Computed values

When the reaction Si(HCOO)4* + 4 H* (on O) → Si vacancy holding 4 H + Si(HCOO)4(g) at a top Si atom (originally bonded to 4 O) on a-SiO2, 1.4 free OH per square nanometre (lateral cell area of 1.45 nm²) is calculated with rev-vdW-DF2//r2SCAN+rVV10 (remark: not checked against measurements; a state may be metastable; another Si also takes a fifth neighbour, which the equation doesn't show; one patch of a glass that a learned potential made; the site is in a strained three-membered ring; the surface is metastable, as it has a lower form), the desorption energy of the etch product is 1.85 eV.

When N2/Al(111), clean surface (intact molecule, surface coverage 0.91 nm^-2) is calculated with vdW-DF2 (remark: the same calculation in r2SCAN+rVV10 missed its lab check), the adsorption energy (negative if bound) is -0.10 eV.

We ran LAK on r2SCAN geometries on an O atom (bonded to 4 Zn at 1.94 to 2.08 Å) in amorphous In-Zn oxide (In:Zn = 1:2) (defect-free, quenched sample 4) (remark: such values missed their lab check; a learned potential made the glass) and found that its quadrupole coupling C_Q of ¹⁷O is 2.26 MHz.

When an additional H atom in a-TaC (average over simulation cells, zero-point energy not included) is calculated with RPBE on rescaled r2SCAN geometries (remark: not checked against measurements; the glass itself settled at a site, which makes this unsure; for H in metallic glasses such barriers are mostly above the measured ones; a learned potential made the glass), the activation energy of diffusion is 1.44 eV.

We ran PBEsol on HSE06 geometries on a Ta substitutional on Zr next to a Ga substitutional on Zr in monoclinic ZrO2 (No. 14) (charge -1, spin 1/2, about C1 symmetry, nucleus: Zr with 7 O at 2.04 to 2.28 Å, 3.42 Å from the atom with the most spin) (remark: hardly checked against measurements for such a metal; the isotropic part is numerically unsure by about 3 MHz; the isotropic part lacks core polarization) and found that its isotropic ⁹¹Zr hyperfine coupling a is -12.2 MHz.

We ran DFT-r2SCAN on C on Ge's site next to interstitial O in diamond-cubic Ge (Fd-3m) (at the measured lattice, charge 0, Cs symmetry, local vibrational mode: the 2nd highest of 5) and found that its isotope shift of the harmonic wavenumber (¹⁸O in place of ¹⁶O at the defect's O) is -0.7 cm-1 and its isotope shift of the harmonic wavenumber (¹³C in place of ¹²C at the defect's C) is -22.2 cm-1.

When antisite P on the In sublattice next to antisite P on the In sublattice in zinc-blende InP (No. 216) (charge +1, spin 1/2, about C1 symmetry, nucleus: P with 3 P at 2.18 to 2.26 Å, part of the defect, 2.63 Å from the atom with the most spin) is calculated with r2SCAN on HSE06 geometries (remark: this charge is never the stable one; the isotropic part lacks core polarization), the isotropic ³¹P hyperfine coupling a is 1731 MHz and the axial ³¹P hyperfine coupling b (A∥ = a + 2b) is 62.2 MHz.

When a vacant O site next to a Zr substitutional on Sc in cubic Sc2O3 (No. 206) (charge -1, on the Sc site with 6 O at 2.08 to 2.16 Å, atom: Zr with 5 O at 2.08 to 2.29 Å, part of the defect) is calculated with HSE06 ΔSCF on r2SCAN geometries (remark: such values missed their lab check, which had only other elements), the core-level Zr 3d binding-energy shift (relative to Zr on Sc's site at charge +1) is -2.94 eV.